Calculated properties

## apatite-type Ba2FLa3O12Si3, at T = 600 K
r2SCAN results
a-axis lattice thermal conductivity: 1.6 W/m·K
κ_ph ∥ b: 1.6 W/m·K
c-axis lattice thermal conductivity: 1.5 W/m·K

## Ca5In2P6 (Pbam), at 600 K
r2SCAN results
phonon thermal conductivity (κ_ph): 1.5 W/m·K
monoisotopic lattice thermal conductivity: 1.5 W/m·K
lattice thermal conductivity including grain-boundary scattering (100 nm grains): 1.2 W/m·K
lattice heat diffusivity: 0.87 mm²/s
constant-volume heat capacity: 1.73 MJ/(m³ K)
specific-heat-weighted anharmonic phonon linewidth in percent of frequency: 4.1

## MnO4Ta (P-1, No. 2), at T = 600 K
r²SCAN+U results
a-axis lattice thermal conductivity: 4.2 W/m·K
κ_ph ∥ b: 5.0 W/m·K
c-axis lattice thermal conductivity: 3.3 W/m·K

## Ag2InAlSe4 (I-4), at 300 K
r²SCAN+rVV10 results
a-axis lattice thermal conductivity: 0.53 W/m·K
κ_ph ∥ b: 0.53 W/m·K
c-axis lattice thermal conductivity: 0.44 W/m·K